| Compound | Space group | Case | Functional | Remark | Result |
|---|---|---|---|---|---|
| TiIrAl2(100) surface | I-4m2 | 9.7 Å thin film | r²SCAN+SOC | - | N(E) within ~0.2 eV of EF 0.578 states/eV per atom |
| Ba2Ag | P-3m1 | - | r²SCAN+SOC | - | N(E) within ~0.2 eV of EF 1.062 states/eV per atom |
| Au3Al2 | R-3m | - | HSE06 | - | N(E) within ~0.2 eV of EF 0.292 states/eV per atom |
| NiHfAs2 | - | film with its surfaces parallel to the (100) planes, slab thickness of about 10 Å, indexed in the ordered cell, As atoms nearest the surface replaced with Bi | HSEsol | - | N(E) within ~0.2 eV of EF 0.444 states/eV per atom |
| Pd5Ni7 | - | film with its surfaces parallel to the (100) planes, approximately 12 Å in thickness, {10-12}-oriented in the parent hexagonal frame, germanium in place of the outermost palladium | PBEsol | - | N(E) within ~0.2 eV of EF 1.554 states/eV per atom; electron spin polarization in an energy window around EF -68.18 %; maximum local spin moment 0.783 μ_B |
| Ru3Ga2Al(010) surface | Cmmm | 19.0 Å thin film | LDA | - | N(E) within ~0.2 eV of EF 0.957 states/eV per atom |
| Y3Pt2Ni(100) surface | P21/m | 10.9 Å thin film | r²SCAN+rVV10 | - | N(E) within ~0.2 eV of EF 0.686 states/eV per atom |
| Ag2AuIn | P3m1 | - | WC | doubtful | N(E) within ~0.2 eV of EF 0.258 states/eV per atom; average vF 11.42 10⁵ m/s |
| La6In2N(111) surface | Fm-3m | 11.6 Å thin film | r2SCAN | - | N(E) within ~0.2 eV of EF 1.099 states/eV per atom |
| Ga5Ge | Cmmm | (010) surface, 11.9 Å film | PBEsol | doubtful | N(E) within ~0.2 eV of EF 0.405 states/eV per atom |
| Hf3PTe3(010) surface | P21/m | 5.7 Å thin film | vdW-DF-cx | - | N(E) within ~0.2 eV of EF 0.405 states/eV per atom |
| Fe2Pt3Ni(110) surface | P4/mmm | 7.6 Å thin film | HISS | - | N(E) within ~0.2 eV of EF 0.288 states/eV per atom; electron spin polarization in an energy window around EF -17.32 %; maximum local spin moment 3.584 μ_B |
| HfAuN | - | (010) film, about 10 Å thick (on the ordered crystal's own axes), with Hg for the outermost Au | HISS | - | N(E) within ~0.2 eV of EF 0.147 states/eV per atom |
| LaTi2Ga4 | I4/mmm | - | HSE06 | - | N(E) within ~0.2 eV of EF 0.545 states/eV per atom |
| MgZr3 | R-3m | - | r2SCAN | - | N(E) within ~0.2 eV of EF 1.063 states/eV per atom; average vF 3.646 10⁵ m/s |
| LuMn2Ge2(100) surface | I4/mmm | 7.7 Å thin film | r2SCAN | - | N(E) within ~0.2 eV of EF 0.436 states/eV per atom; electron spin polarization in an energy window around EF -10.19 %; maximum local spin moment 3.932 μ_B |
| NbVMo3(010) surface | Cmcm | 15.6 Å thin film | r²SCAN+rVV10 | - | N(E) within ~0.2 eV of EF 0.742 states/eV per atom |
| YScPd2Ga2 | P-3m1 | - | r2SCAN | - | N(E) within ~0.2 eV of EF 0.532 states/eV per atom |
| PtCu3Zn | C2/m | (001) surface, 16.5 Å film | PBEsol | - | N(E) within ~0.2 eV of EF 0.353 states/eV per atom |
| Hf3TiPd2 | P4mm | (110) surface, 6.8 Å film | HSE06 | - | N(E) within ~0.2 eV of EF 0.557 states/eV per atom |
| Ni5GeAs2(001) surface | Immm | 11.2 Å thin film | LDA | - | N(E) within ~0.2 eV of EF 0.631 states/eV per atom |
| BaPd2Ge(11-20) surface | P63/mmc | 10.9 Å thin film | HSE06 | doubtful | N(E) within ~0.2 eV of EF 0.543 states/eV per atom |
| Ta2Nb(10-10) surface | P-3m1 | 12.0 Å thin film | LDA (VWN) | - | N(E) within ~0.2 eV of EF 1.484 states/eV per atom |
| La2NBi(100) surface | P4/nmm | 7.2 Å thin film | r2SCAN | - | N(E) within ~0.2 eV of EF 0.261 states/eV per atom |
| D023 ZrAl3 | I4/mmm | (100) surface, 4.0 Å film | PBEsol | - | N(E) within ~0.2 eV of EF 0.654 states/eV per atom |
| FeCu2Al4 | I4/mmm | (101) surface, 11.5 Å film | WC | - | N(E) within ~0.2 eV of EF 0.448 states/eV per atom |
| YWO4(010) surface | Cmmm | 13.8 Å thin film | r2SCAN | - | N(E) within ~0.2 eV of EF 0.477 states/eV per atom |
| MgRh4Zn3 | R-3m | (11-20) surface, 4.2 Å film | N12 | doubtful | N(E) within ~0.2 eV of EF 1.605 states/eV per atom |
| Ta2VC2(11-20) surface | R-3m | 7.7 Å thin film | r2SCAN | - | N(E) within ~0.2 eV of EF 0.649 states/eV per atom |
| VGaO2 | R-3m | (11-20) surface, 4.1 Å film | r2SCAN | - | N(E) within ~0.2 eV of EF 0.426 states/eV per atom |
| Co2ZnAl3 | P4/mmm | - | HSEsol | - | N(E) within ~0.2 eV of EF 0.213 states/eV per atom; electron spin polarization in an energy window around EF 4.24 %; maximum local spin moment 1.005 μ_B |
| Ti2GaC(11-20) surface | R3m | 4.6 Å thin film | optB88-vdW | - | N(E) within ~0.2 eV of EF 0.868 states/eV per atom |